DFT results

| crystal | case | theory | remark | vertical charge transition level above the VBM of amorphous InGaZn4O7 (charge +1 → +2) [eV] | Franck-Condon shift in the final state of the +1 → +2 charge transition [eV] | ΔQ (+2/+1) [amu^½ Å] |
|---|---|---|---|---|---|---|
| O vacancy in the vicinity of the a-InGaZn4O7/a-HfO2 interface | 4.0 Å deep in the a-InGaZn4O7 layer measured from interface 1, bonded to 1 In and 3 Zn | HSE06 | one site in one model; one charge is only metastable; the glass itself may hold the carrier; a nearby site is lower; a lower state of another sort isn't counted; not converged with the cell's size; a lower structure may be missing; this method missed its lab check; includes rebonding | 1.21 | 1.62 | 26.8 |